Calculated properties

According to DFT-PBEsol, Mg diffusion in bulk Rh (remark: the same calculation in r2SCAN missed its lab check) has a Q = E$_f$ + E$_m$ (E$_f$ = 0 if no defect must form) of 3.92 eV.
According to DFT-PBEsol, Mn diffusion in bulk bcc Mo (remark: the same calculation in r2SCAN missed its lab check) has a Q = E$_f$ + E$_m$ (E$_f$ = 0 if no defect must form) of 4.02 eV.
According to DFT-PBEsol, N diffusion along the (10-12)[1-210] symmetric tilt grain boundary in hcp Ru (remark: the same calculation in r2SCAN missed its lab check) has a Q ∥ [1-210] (incl. any defect formation) of 0.78 eV, a Q ∥ [10-1-1] (incl. any defect formation) of 2.01 eV, an activation energy in the easiest direction minus the bulk value of -0.29 eV and an activation energy of the triple product sδD_gb minus that of bulk diffusion (easiest direction) of -1.35 eV.
According to DFT (r2SCAN), H diffusion in fcc Cu (bulk) (remark: this method missed its lab check) has a Q = E$_f$ + E$_m$ (E$_f$ = 0 if no defect must form) of 0.36 eV.
According to RPBE, diffusive transport of carbon along the Σ5[001](210) symmetric tilt GB in tungsten (bcc) (remark: the same calculation in r2SCAN missed its lab check; may depend on the cell's width) has a Q ∥ [001] (incl. any defect formation) of 1.06 eV, an activation energy in the easiest direction minus the bulk value of -0.42 eV and an activation energy of the triple product sδD_gb minus that of bulk diffusion (easiest direction) of -3.03 eV.
According to RPBE, iridium interfacial diffusion at the coincidence-lattice interface of Rh(111) against Al-terminated Al$_2$O$_3$(0001) in its α phase (matched at 3:1 surface cells, rotated by 30°, Al2O3 strained by -2.2% and -2.2%) (remark: the same calculation in r2SCAN missed its lab check; an idealized interface; the cell's two interfaces act on each other across the thin layer) has a Q ∥ [-101] (incl. any defect formation) of 2.67 eV, a Q ∥ [1-21] (incl. any defect formation) of 2.67 eV, an activation energy in the easiest direction minus the bulk value of -1.12 eV and an activation energy of the triple product sδD_gb minus that of bulk diffusion (easiest direction) of -1.16 eV.
At the DFT (r2SCAN) level, Al diffusion along the coincidence interface of Cu(111) with Ta-terminated trigonal Ta2N(0001) (matched at 13:9 surface cells, rotated by 13.9°, Ta2N strained by -1.2% and -1.2%) (remark: this method missed its lab check; an idealized interface) shows a Q ∥ [-101] (incl. any defect formation) of 1.55 eV, a Q ∥ [1-21] (incl. any defect formation) of 1.55 eV, an activation energy in the easiest direction minus the bulk value of -0.33 eV and an activation energy of the triple product sδD_gb minus that of bulk diffusion (easiest direction) of -0.44 eV.
According to RPBE, Mo diffusion along the coincidence interface of Rh(111) with N-terminated TiN(111) (matched at 16:13 surface cells, rotated by 13.9°, TiN strained by -0.4% and -0.4%) (remark: the same calculation in r2SCAN missed its lab check; an idealized interface) has a Q ∥ [-101] (incl. any defect formation) of 2.19 eV, a Q ∥ [1-21] (incl. any defect formation) of 2.19 eV, an activation energy in the easiest direction minus the bulk value of -1.49 eV and an activation energy of the triple product sδD_gb minus that of bulk diffusion (easiest direction) of -1.96 eV.